Simulation summary

Formula & Space group & System & Functional & Computed band gap [eV] \\
\hline
Y3ZnAl2 & P-3m1 & (10-10) surface, 4.4 Å film & rMGGAC & 0.0 \\